compound & case & functional & remark & infrared intensity (per cell, field normal to the surface) [km/mol] \\
\hline
alpha-cristobalite SiO2 (101) surface carrying 4.9 × 10¹⁴ single silanols/cm² & band of the rock of CH3 bonded to N (mixed with the antisymmetric deformation of CH3 bonded to N; the 2nd highest in wavenumber of 4 such; one mode per cell) at the reacting site after the step O-SiMe3* + SiH(NMe2)3 → O-SiH(NMe2)2* + SiMe3(NMe2) (earlier: SiMe3(NMe2) binds at O-H and loses NMe2 as HNMe2), simulation cell of 1.6 nm² & rev-vdW-DF2 & not checked against measurements; the product may have lower forms & 11 \\